Simulation summary

r2SCAN+rVV10 predicts that an antiparallel bilayer of GaSe-type AlSe on GaSe with its upper layer shifted 1/6 of the cell's long diagonal from AbbA AccA stacking (sites lettered from the bottom, anions in capitals, strained to a common lattice, AbbA BaaB is at 1/3) (remark: not checked against measurements) has an energy relative to AbbA BaaB stacking of 38.68 meV per unit cell, an interlayer gap Δz between the interfacial atomic planes of 3.694 Å and an electrostatic potential of the top vacuum region relative to the bottom one of 19.0 mV.
HSE06-D3(BJ) on r2SCAN+rVV10 geometries gives a bilayer of GaSe-type In2SeTe (Se-In-In-Te from the bottom) in AbbA AccA stacking (stacking listed bottom to top, anions in uppercase) (remark: not checked against measurements; sensitive to the layer spacing, which this method didn't relax) an energy relative to AbbA BaaB stacking of 147.18 meV per unit cell.